DFT results

Within r²SCAN+D3(BJ)-ATM, Y2ZnSi2 in Immm is found to have an E_f of -0.71 eV atom⁻¹.

Within DFT (r2SCAN), KNaSe in P4/nmm (remark: without LO-TO splitting) is found to have a maximum zone-center phonon frequency (no LO-TO splitting) of 211 1/cm.

Within rVV10, Mo2Ni in I4/mcm is found to have an average DOS within approximately ±0.2 eV of the Fermi level of 1.127 states/eV per atom.

Within PBEsol+D3(BJ), BaSrAuSb in F-43m is found to have a volume per atom of 30.0 Å³ per atom.